xenotime yttrium phosphate [I41/amd, #141], neutral Vac_Y defect, supercell of 36 atoms
functional: DFT (r2SCAN)
average outward movement of the atoms coordinating the defect site: 0.080 Å
maximum host-atom displacement Δr_max: 0.106 Å

TiSiO4 [Cmmm], neutral Ti-on-Si antisite, under -2% of biaxial strain in the (001) plane (on the ordered crystal's own axes), 24-atom cell
functional: DFT (PBE)
average outward movement of the atoms coordinating the defect site: 0.122 Å
maximum host-atom displacement Δr_max: 0.195 Å

rhombohedral Hf2Zr2C3 [R3m, #160], neutral Vac_Hf defect (site 1 of 2), supercell of 28 atoms
functional: DFT (PBEsol)
average outward movement of the atoms coordinating the defect site: 0.092 Å
maximum host-atom displacement Δr_max: 0.108 Å

hexagonal ordered W0.75Mo0.25Se2 [P-6m2, #187], neutral Vac_Se defect (site 1 of 4), supercell of 36 atoms
functional: PBE+D3(BJ)
average outward movement of the atoms coordinating the defect site: -0.077 Å
maximum host-atom displacement Δr_max: 0.087 Å

monoclinic GeSi5C5Sn [Cm, #8], neutral Vac_Si defect (site 5 of 5), supercell of 36 atoms
functional: DFT (PBEsol)
average outward movement of the atoms coordinating the defect site: 0.026 Å
maximum host-atom displacement Δr_max: 1.791 Å

rhombohedral ordered Zr0.4Ti0.6N [R-3m, #166], neutral Vac_Zr defect, supercell of 40 atoms
functional: DFT (PBEsol)
average outward movement of the atoms coordinating the defect site: 0.051 Å
maximum host-atom displacement Δr_max: 0.082 Å

α-PbO2-type tin dioxide [Pbcn, #60], neutral Vac_O defect, supercell of 48 atoms
functional: DFT (r2SCAN)
average outward movement of the atoms coordinating the defect site: -0.067 Å
maximum host-atom displacement Δr_max: 0.230 Å

Ga6P5As [P3m1], neutral As-on-P antisite (site 2 of 5), 36-atom cell
functional: DFT (PBEsol)
average outward movement of the atoms coordinating the defect site: 0.064 Å
maximum host-atom displacement Δr_max: 0.064 Å

double perovskite cesium sodium yttrium fluoride, neutral Vac_Cs defect, supercell of 30 atoms
functional: DFT (PBE)
average outward movement of the atoms coordinating the defect site: 0.070 Å
maximum host-atom displacement Δr_max: 0.106 Å

alpha-silicon nitride, neutral Vac_N defect (site 1 of 4), supercell of 28 atoms
functional: DFT (PBEsol)
average outward movement of the atoms coordinating the defect site: -0.053 Å
maximum host-atom displacement Δr_max: 0.200 Å

hexagonal CdZn2O3 [P63mc, #186], neutral Vac_Zn defect (site 2 of 2), supercell of 36 atoms
functional: DFT (PBEsol)
average outward movement of the atoms coordinating the defect site: 0.319 Å
maximum host-atom displacement Δr_max: 0.397 Å

WMoS2Se2 [P-6m2], neutral Mo vacancy, 24-atom cell
functional: PBE+D3(BJ)
average outward movement of the atoms coordinating the defect site: 0.014 Å
maximum host-atom displacement Δr_max: 0.045 Å